Computed values

crystal & case & theory & result \\
\hline
α-GaN & Ca–Sc complex (CaGa–ScGa), charge 0, spin 1/2, about C1 symmetry, nucleus: Ca with 4 N at 2.19 to 2.25 Å, part of the defect, 2.25 Å from the atom with the most spin & DD-PBE0 on HSE06 geometries & quadrupole coupling eQVzz/h of ⁴³Ca -3.25 MHz; net spin on the atom (in its Voronoi cell) 0.041 electrons \\
sapphire (Al2O3) & Ca–H complex (Ca_Al–H_i), charge +1, spin 1/2, about C1 symmetry, nucleus: Ca with 7 O at 2.08 to 2.89 Å and 1 H at 2.15 Å, part of the defect, 3.99 Å from the atom with the most spin & HSE06 & quadrupole coupling eQVzz/h of ⁴³Ca -5.67 MHz; field-gradient asymmetry η 0.11; net spin on the atom (in its Voronoi cell) 0.016 electrons; net s spin on the atom (in its PAW sphere) 0.004 electrons; net p spin on the atom (in its PAW sphere) 0.005 electrons; net d spin on the atom (in its PAW sphere) 0.011 electrons \\